compound  case  functional  remark  vertical (-2 → -1) level relative to the valence band maximum of 4H-SiC [eV]  E_rel (q: -2 → -1, after the vertical transition) [eV]  ΔQ between the relaxed geometries of charge states -1 and -2 [amu^½ Å]
interstitial carbon near the interfaces of SiO2 with the two polar faces of 4H-SiC (model 3)  a-SiO2 on 4H-SiC(0001), Si face, interface 1, 4.8 Å into the SiO2, neighbours 1 O, 1 Si at q = +2, 1 O, 2 Si at q = -2  DFT-HSE06  one site in one model; one charge is only metastable; a lower electronic state wasn't relaxed; includes a wider rearrangement of the stack; not converged with the cell's size; its depth differs with its charge; this method missed its lab check  3.51  0.53  1.5